DFT results

Calculations on Rh2ZnGa (Pmma) with r2SCAN yield a volume-normalized absorption cross section of a small nanosphere in water (400–700 nm) of 17 μm²/μm³ and a volume-normalized absorption cross section of a small nanosphere in water (700–1350 nm) of 7.7 μm²/μm³.